a freestanding (010)-oriented brookite (Pbca) TiO2 film 6 cation layers thick (hkl in the 9.2 × 5.4 × 5.1 Å cell setting, 5 H2O/47 Å² adsorbed on each face) was studied in LDA on r2SCAN+rVV10 geometries (remark: the same calculation in r2SCAN+rVV10 missed its lab check), where its surface formation energy (mean of both faces, relative to the crystal and free H2O at 0 K) equals -1.1 J/m^2 and its mean H2O uptake energy per molecule, relative to the adsorbate-free film (negative if downhill) equals -1.347 eV. Within PBEsol, the point defect Y(Ti) in B1 titanium(IV) carbide (remark: not checked against measurements) is found to have a principal value of the isotropic elastic dipole tensor, P (positive = expansive) of 17.1 eV. gaseous Fe(C5H7O3)3 (C5H7O3 has SMILES COC(=O)C=C(C)[O-]) (corresponding to a hypothetical crystal of space group P-1 with a primitive cell of 2 formula units, packed as in the Al analogue) was studied in r2SCAN on geometries relaxed in each spin, where its E(S = 1/2) − E(S = 5/2) equals 46 kJ/mol and its E(S = 3/2) − E(S = 5/2) equals 76 kJ/mol. Within optB88-vdW on rev-vdW-DF2 geometries, an ordered monolayer of the sulfonic acid C10H5F17O3S (R-SO3H → RSO3* + H*, R = 1H,1H,2H,2H-perfluorodecyl, H* on a surface anion) on bare (001) surface of the monoclinic polymorph of ZrO2 (areal density 3.73 nm⁻², 1-molecule supercell) (remark: not checked against measurements; the surface may rebuild to a lower form) is found to have a reaction energy per molecule relative to the uncoated surface and gas-phase molecules (negative = favorable) of -4.07 eV.